DFT results

HSE06 on r2SCAN geometries gives an O atom (neighbours Ga at 1.85 Å (which has 4 O), Zn at 1.86 Å (2 O), Ga at 1.87 Å (4 O); 3.16 Å from the defect) at an O vacancy (charge +1; the missing O was bonded to 2 Ga and 2 Zn; nearest metals Zn at 1.8 Å, Ga at 2.1 Å, Ga at 2.4 Å, Zn at 2.6 Å and Ga at 3.1 Å) in a-InGaZnO4 (low density, 5.53 g/cc) (remark: not checked against measurements; a learned potential made the glass; this form is never the stable one in HSE06) a one-third of the trace of the ¹⁷O hyperfine tensor of -71.0 MHz, a principal ¹⁷O HFCC (smallest in magnitude) of -52.0 MHz, a ¹⁷O HFC tensor principal value of intermediate magnitude of -52.0 MHz and a largest-magnitude principal value of the ¹⁷O hyperfine tensor of -108 MHz.